Computed values

Fe₄O₃F₅ in Pc | r2SCAN+U | average volume per atom 11.2 Å3/atom